DFT results

Calculations on AlMoI2Br4 [No. 26] with r2SCAN+U+rVV10 yield an atomic volume of 33.6 Å³/atom.

Calculations on Mg2ZnNi3O6 [P2/m] with r2SCAN meta-GGA yield a largest atomic magnetic moment of 1.57 μB, a saturation magnetic polarisation Js of 0.00 T and an energy gain of the FM state over the most stable alternative spin configuration of -188 meV per magnetic atom.